* Ni3MgCa2Ge4 [#115]: r2SCAN width of the hyperbolic frequency range 0.00 eV, mean imaginary part of the interband dielectric function from 800 to 2500 nm 31
* Sn4BiTe3 [#139]: r²SCAN+rVV10 width of the hyperbolic frequency range 0.00 eV, mean imaginary part of the interband dielectric function from 800 to 2500 nm 62
* LaMg4Zn2 [P42/mnm]: r2SCAN width of the hyperbolic frequency range 0.00 eV, mean imaginary part of the interband dielectric function from 800 to 2500 nm 56
* Zn2Cu3Ba [#191]: r2SCAN width of the hyperbolic frequency range 0.00 eV, mean imaginary part of the interband dielectric function from 800 to 2500 nm 33
* Ni2Sc6Si [#71]: r2SCAN width of the hyperbolic frequency range 0.00 eV, mean imaginary part of the interband dielectric function from 800 to 2500 nm 40
* Mg3Pd4Sn2 [P-3m1]: r2SCAN width of the hyperbolic frequency range 0.00 eV, mean imaginary part of the interband dielectric function from 800 to 2500 nm 23
* Ni6LiSi6 [#191]: r2SCAN width of the hyperbolic frequency range 0.00 eV, mean imaginary part of the interband dielectric function from 800 to 2500 nm 33
* CaHf4S8 [R-3m]: r2SCAN width of the hyperbolic frequency range 0.82 eV, mean imaginary part of the interband dielectric function from 800 to 2500 nm 1.3
* Pt3RhMg4 [#123]: r2SCAN width of the hyperbolic frequency range 0.00 eV, mean imaginary part of the interband dielectric function from 800 to 2500 nm 49
* Sn2AlSc6 [#189]: r2SCAN width of the hyperbolic frequency range 0.00 eV, mean imaginary part of the interband dielectric function from 800 to 2500 nm 20
* Ta6Mo5Zn [Immm]: r2SCAN width of the hyperbolic frequency range 0.00 eV, mean imaginary part of the interband dielectric function from 800 to 2500 nm 56
* AuIrMg2 [#123]: r2SCAN width of the hyperbolic frequency range 0.00 eV, mean imaginary part of the interband dielectric function from 800 to 2500 nm 35